Simulation summary

## monoclinic Li2YbGeOS3 [Cm, monoclinic]
r²SCAN shifted to the HSE06 gap + SOC results
principal refractive index at 589 nm (axis inclined 16° to c): 2.80
589 nm refractive index along an indicatrix axis inclined at 56° to a: 2.98
refractive index nb at 589 nm: 3.12

## tetragonal MgGaAlSe4 [I-4, tetragonal]
r²SCAN+rVV10 shifted to the HSE06 gap results
ordinary index no at 589 nm (E ⊥ c): 2.48
refractive index along the c axis at 589 nm: 2.49

## rhombohedral LiCdTeI [R3m, rhombohedral]
r²SCAN+rVV10 shifted to the HSE06 gap results
ordinary index no at 589 nm (E ⊥ c): 2.54
refractive index along the c axis at 589 nm: 2.24

## monoclinic C2H6NaO3PSe [P21/c, monoclinic]
r²SCAN+rVV10 shifted to the HSE06 gap results
principal refractive index at 589 nm (axis inclined 21° to c): 1.63
refractive index nb at 589 nm: 1.69
589 nm refractive index along an indicatrix axis inclined at 17° to a: 1.74